Computed values

DFT-r2SCAN run on rock-salt HgS finished: E_form = 0.0 eV per atom [measured: HgS (cinnabar, P3121): formation enthalpy = -13.9 kcal/mol (298 K)]
PBE+D3(BJ) run on AlSn in C2/m finished: E_form = 0.1 eV per atom
DFT-PBE run on ordered NiGe0.5Si0.5 in No. 25 finished: E_form = -0.3 eV per atom
PET-MAD-S 1.6 (machine-learned potential) run on BaF3Na in No. 221 finished: E_form = -3.6 eV per atom
DFT-PBE run on Co2Ni2Si5Ti3 in No. 25 finished: E_form = -0.6 eV per atom
AM05 run on AgHgS in No. 63 finished: E_form = 0.0 eV per atom
DFT-PBEsol run on Ba2LaNbO6 in No. 225 finished: E_form = -3.1 eV per atom
DFT-PBEsol run on CdGePbTe4 in No. 82 finished: E_form = -0.1 eV per atom
DFT-r2SCAN run on Ge2PdPt3Si2 in No. 6 finished: E_form = -0.5 eV per atom
DFT-r2SCAN run on inverse perovskite Ca3OPb finished: E_form = -1.8 eV per atom
PET-OMat-S (machine-learned potential) run on NiZnSn2 in P-3m1 finished: E_form = -0.2 eV per atom
DFT-PBEsol run on MoO9TeW in No. 10 finished: E_form = -1.6 eV per atom